Calculated properties

gas-phase ion-pair formation e⁻ + MoPhCl5 → MoCl5⁻ + Ph⁺ + e⁻ | r2SCAN-D4//ωB97X-D3(BJ) (remark: not checked against measurements) | thermochemical threshold energy at 0 K: 5.17 eV
gas-phase dissociative electron attachment e⁻ + AuMe(NH3) → Au(NH3)⁻ (as loosely held pieces) + CH3 | ωB97M-V//ωB97X-D3(BJ) (remark: not checked against measurements) | thermochemical threshold energy at 0 K: 1.61 eV
process WF3(g) + e⁻ → WF2(g) + F⁺(g) + 2e⁻ | r2SCAN-D4//ωB97X-D3(BJ) (remark: not checked against measurements; a ground state's spin is unsure) | thermochemical threshold energy at 0 K: 23.27 eV
gas-phase electron-impact dissociative ionization GeH2(NH3) + e⁻ → GeH2⁺ (weakly bound complex) + NH3 + 2e⁻ | B2GP-PLYP-D3(BJ)//ωB97X-D3(BJ) (remark: not checked against measurements) | thermochemical threshold energy at 0 K: 9.66 eV